Simulation summary

## Ag_4 on ML 1T-SnS2, lowest in energy among the heaped or upright isomers
r2SCAN+rVV10 results
minimum Ag-Ag interatomic distance in the cluster: 2.68 angstrom
min. distance to a surface sulfur atom: 2.59 angstrom
overall charge state of the cluster from Bader charge analysis: 1.05 e
Hirshfeld net spin population N↑ − N↓ of the cluster: 0.0 μ_B
adhesion energy relative to the free cluster frozen in its supported geometry (positive = bound): 4.05 eV